Simulation summary

DD-PBE0 on HSE06 geometries predicts that the (Ba_Hf + V_O) complex in monoclinic HfO2 (charge -1, spin 1/2, on the O site with 3 Hf at a mean 2.08 Å, about C1 symmetry, nucleus: Hf with 6 O at 2.07 to 2.19 Å, with the most spin) has a net spin within the atom's Voronoi cell of 0.290 electrons.

DD-PBE0 on HSE06 geometries gives interstitial O next to interstitial O in cubic Y2O3 [Ia-3] (charge -1, spin 1/2, about C1 symmetry, nucleus: Y with 7 O at 2.22 to 2.47 Å, 2.31 Å from the atom with the most spin) (remark: this charge is never the stable one) a net spin within the atom's Voronoi cell of 0.009 electrons.

hybrid DFT (HSE06) predicts that Ge on La's site next to a vacancy of La in hexagonal La2O3 [P-3m1] (charge -1, spin 1/2, about C1 symmetry, nucleus: La with 7 O at 2.35 to 2.69 Å, 2.69 Å from the atom with the most spin) (remark: this charge is never the stable one) has a net spin within the atom's Voronoi cell of -0.005 electrons, an integrated p spin density inside the atomic PAW sphere of -0.001 electrons, an atomic d spin population ρd (PAW sphere) of -0.002 electrons and a f-orbital spin population in the atom's PAW sphere of -0.001 electrons.

r²SCAN on HSE06 geometries predicts that P on Si's site next to vanadium (V, which isn't a vacancy) on Si's site in 4H-SiC [P63mc] (4H polytype, charge +1, spin 1/2, on the quasi-cubic site of Si and the quasi-cubic site of Si, about C1 symmetry, nucleus: Si with 4 C at 1.87 to 1.89 Å, 3.1 Å from the atom with the most spin) has a net spin within the atom's Voronoi cell of 0.011 electrons.

hybrid DFT (HSE06) predicts that the (Si_Hf + O_i) complex in hafnium zirconium oxide (HfZrO4) [Pc, no. 7] (polar orthorhombic phase, Hf and Zr in alternate (001) planes, charge -1, spin 1/2, about C1 symmetry, nucleus: Zr with 8 O at 2.10 to 2.39 Å, 2.14 Å from the atom with the most spin) (remark: this charge is never the stable one) has a net spin within the atom's Voronoi cell of -0.014 electrons, a local s-channel spin population (PAW-sphere projection) of -0.003 electrons, an integrated p spin density inside the atomic PAW sphere of -0.001 electrons and an atomic d spin population ρd (PAW sphere) of -0.010 electrons.

r²SCAN on HSE06 geometries gives Ir on Ti's site in tetragonal SrTiO3 [I4/mcm] (charge +1, spin 1, about C1 symmetry, nucleus: Ti with 6 O at 1.86 to 2.11 Å, 3.99 Å from the atom with the most spin, mean of 2 alike) (remark: some of the distortion may be the host's own) a net spin within the atom's Voronoi cell of 0.000 electrons.

DD-PBE0 on HSE06 geometries predicts that Cu on Ge's site in diamond-cubic Ge [Fd-3m] (at the measured lattice, charge 0, spin 1/2, about Cs symmetry, nucleus: Ge with 4 Ge at 2.45 to 2.48 Å, 3.95 Å from the atom with the most spin, mean of 2 alike) (remark: probably depends on the cell's size; sensitive to the k-mesh) has a net spin within the atom's Voronoi cell of 0.014 electrons.

PBEsol on HSE06 geometries gives Hf on Al's site next to Y on Al's site in alpha-Al2O3 [R-3c] (charge 0, spin 1/2, about C3 symmetry, nucleus: Hf with 6 O at 2.04 to 2.14 Å, part of the defect and with the most spin) a net spin within the atom's Voronoi cell of 0.462 electrons.

r²SCAN on HSE06 geometries predicts that the point defect Cr_Si in zinc blende SiGe (an ordered alloy, charge 0, spin 1, about Td symmetry, nucleus: Ge with 3 Si at 2.39 Å and 1 Cr at 2.48 Å, 2.48 Å from the atom with the most spin, mean of 4 alike) (remark: may be spin-contaminated) has a net spin within the atom's Voronoi cell of -0.155 electrons.

r²SCAN on HSE06 geometries predicts that the point defect Cl_Si in Si (charge 0, spin 1/2, about C1 symmetry, nucleus: Si with 3 Si at 2.31 to 2.32 Å, with the most spin) (remark: may be spin-contaminated) has a net spin within the atom's Voronoi cell of 0.485 electrons.

r²SCAN on HSE06 geometries predicts that the point defect Co_B in BN [F-43m, no. 216] (charge 0, spin 1, about Cs symmetry, nucleus: B with 4 N at 1.53 to 1.58 Å, 2.6 Å from the atom with the most spin, mean of 2 alike) has a net spin within the atom's Voronoi cell of 0.006 electrons.

PBEsol on HSE06 geometries gives the (Si_Zr + Y_Zr) complex in monoclinic ZrO2 (charge 0, spin 1/2, about C1 symmetry, nucleus: Y with 7 O at 2.14 to 2.39 Å, part of the defect, 4.01 Å from the atom with the most spin) (remark: a lower, rearranged state exists) a net spin within the atom's Voronoi cell of 0.000 electrons.

DD-PBE0 on HSE06 geometries gives the (Al_Si + F_O) complex in sinoite (Si2N2O) (charge -1, spin 1/2, about C1 symmetry, nucleus: Si with 3 N at 1.75 to 1.78 Å and 1 F at 1.93 Å, with the most spin) (remark: this charge is never the stable one) a net spin within the atom's Voronoi cell of 0.443 electrons.

PBEsol on HSE06 geometries gives the (Mn_Ga + Sc_Ga) complex in gallium nitride (GaN) (charge +2, spin 1, about Cs symmetry, nucleus: Sc with 4 N at 2.04 to 2.14 Å, part of the defect, 3.18 Å from the atom with the most spin) a net spin within the atom's Voronoi cell of 0.016 electrons.

r²SCAN on HSE06 geometries predicts that the (Mg_Ga + V_As) complex in gallium arsenide (GaAs) (charge +1, spin 1/2, about C3v symmetry, nucleus: Ga with 4 As at 2.47 to 2.49 Å, 3.82 Å from the atom with the most spin, mean of 3 alike) (remark: this charge is never the stable one; not fully relaxed) has a net spin within the atom's Voronoi cell of 0.006 electrons.